Calculated properties

At the G0W0@ωB97X-D3(BJ)//ωB97X-D3(BJ) level, gaseous SiCl3(iPr-amd) (name: trichloro(N,N'-diisopropylacetamidinato)silane) (remark: not checked against measurements) shows a binding energy of occupied level 24, counted from the highest, with levels of like energy grouped of 21.0 eV, a binding energy of occupied level 25, counted from the highest, with levels of like energy grouped of 22.7 eV, a binding energy of occupied level 26, counted from the highest, with levels of like energy grouped of 24.0 eV, a binding energy of occupied level 27, counted from the highest, with levels of like energy grouped of 24.1 eV, a binding energy of occupied level 28, counted from the highest, with levels of like energy grouped of 24.3 eV and a binding energy of occupied level 29, counted from the highest, with levels of like energy grouped of 24.4 eV.